[rev-vdW-DF2] Sr2Ca2Sn3GeN4 [Pm]: density of states within about 0.4 eV of the Fermi level = 0.202 states/eV per atom